crystal & case & method & remark & result \\
\hline
an extra O atom in amorphous Ni50Ta50 & mean over cells & r2SCAN & not checked against measurements; the glass itself settled at a site, which makes this unsure; a most stable site has a host atom moved to another place, and a lower one may have been missed; a learned potential made the glass & zero-point correction to the solution energy at the most stable site (from triplet O2 gas) 0.03 eV; zero-point vibrational correction to Ea for diffusion -0.02 eV \\
an extra He atom in amorphous TaN & mean over cells & r2SCAN & not checked against measurements; a learned potential made the glass & zero-point correction to the solution energy at the most stable site (from He gas) 0.07 eV \\
an extra N atom in amorphous TiN & mean over cells & r2SCAN & not checked against measurements; a most stable site has a host atom moved to another place, and a lower one may have been missed; a learned potential made the glass & ΔZPE of the solution energy at the ground-state site, from gas-phase N2 0.02 eV \\